compound, symmetry, functional, result
orthorhombic CeY2S5, No. 63, r2SCAN+rVV10, m_e* along a 25 mₑ
monoclinic C7H5CuN4S, No. 14, r2SCAN+rVV10, bulk modulus B_0 17 GPa
cubic Y2MnTe4, No. 227, r2SCAN+rVV10, elastic constant C11 60.8 GPa; elastic constant C12 39.4 GPa; elastic constant C44 18.8 GPa
hexagonal Rb3TcF8, No. 186, r²SCAN, Rb-site V_zz -2.52 ×10²¹ V/m²; (V_xx − V_yy)/V_zz at the Rb site 0.17; unsigned quadrupole coupling constant (QCC) of Rb 8.14 MHz; max. NQR freq. (Rb) 4.09 MHz; Tc-site V_zz 8.82 ×10²¹ V/m²; (V_xx − V_yy)/V_zz at the Tc site 0.00